Computed values

Q: What does TASK on r2SCAN geometries give for heavily doped β-Ga2O3 (C2/m) in which Ta occupies 2.5% of the Ga positions (N_Ta = 9.5×10²⁰ cm⁻³) (periodic array of neutral dopants, site beside 6 O, at the undoped r2SCAN lattice, site symmetry m, no spin-orbit coupling) (remark: not checked against measurements)?
A: The computed average majority-spin Ta d-level energy in the gap above the valence-band edge is 3.65 eV, the computed bottom edge of the Ta d level (majority spin) in the gap relative to the VBM is 3.64 eV, the computed top of the majority-spin Ta d level in the gap above the valence band edge is 3.66 eV, the occupation of the in-gap Ta d level in the majority-spin channel is 100 % and the fraction on Ta of the majority-spin Ta d level in the gap is 78 %.